DFT results

Ga2SSeTe [Cm], (010) face, film 5.8 angstroms in thickness
functional: HSE06 hybrid DFT
surface energy σ: 0.3 J/m^2

Ti4CrAlC2 [P-6m2], (11-20) surface, 7.5 Å film
functional: r2SCAN meta-GGA
remark: doubtful: the cells may be in different spin or electronic states, so their differences needn't come from the stated change
surface energy σ: 2.2 J/m^2

CrMo2WN4 [P-6m2], (11-20) face, film 5.6 angstroms in thickness
functional: HSE06 hybrid DFT
remark: doubtful: it includes the strain energy of another functional's geometry
surface energy σ: 2.4 J/m^2

GaAu2Mg3Ca2 [Cm], (010) face, film 8.7 angstroms in thickness
functional: SOGGA
remark: doubtful: it includes the strain energy of another functional's geometry
surface energy σ: 1.0 J/m^2

LaAgCu [C2/m], (110) surface, 7.7 Å film
functional: r2SCAN meta-GGA
surface energy σ: 1.2 J/m^2

Y3Ru2Ni [P4/mmm], (110) surface, 9.5 Å film
functional: r2SCAN meta-GGA
surface energy σ: 1.6 J/m^2

Ti2ZrHf6 [P6/mmm], (10-10) face, film 12.6 angstroms in thickness
functional: r2SCAN meta-GGA
surface energy σ: 2.2 J/m^2

V3Zn2N [P4132], (001) surface, 8.1 Å film
functional: r2SCAN meta-GGA
surface energy σ: 2.9 J/m^2

Mg2La8In [C2/m], (110) surface, 10.4 Å film
functional: rMS-RPBEl
remark: doubtful: it includes the strain energy of another functional's geometry
surface energy σ: 0.8 J/m^2

PdLa2Ca [Pnma], (110) face, film 9.0 angstroms in thickness
functional: vdW-DF3-opt1
remark: doubtful: it includes the strain energy of another functional's geometry
surface energy σ: 1.1 J/m^2

Cd2MgS3 [Cmc21], (100) face, film 18.4 angstroms in thickness
functional: r2SCAN meta-GGA
surface energy σ: 0.5 J/m^2

AlTl2NaF6 [Fm-3m], (110) face, film 11.7 angstroms in thickness
functional: DFT-LDA
remark: doubtful: it includes the strain energy of another functional's geometry
surface energy σ: 0.5 J/m^2

ScHfP2 [R-3m], (10-10) surface, 6.4 Å film
functional: optB86b-vdW
remark: doubtful: it includes the strain energy of another functional's geometry
surface energy σ: 2.3 J/m^2

RhNi4Al5 [P4/mmm], (101) surface, 8.5 Å film
functional: HSE03
remark: doubtful: it includes the strain energy of another functional's geometry
surface energy σ: 2.4 J/m^2

Ga3AuLa3Ge2 [P-62m], (10-10) face, film 6.3 angstroms in thickness
functional: r2SCAN+D3(BJ)-ATM+SOC
remark: doubtful: it includes the strain energy of another functional's geometry
surface energy σ: 1.0 J/m^2

Bi2BaO6 [P-31m], (10-11) face, film 7.4 angstroms in thickness
functional: SevenNet-0+D3(BJ) (machine-learned potential)
surface energy σ: 0.8 J/m^2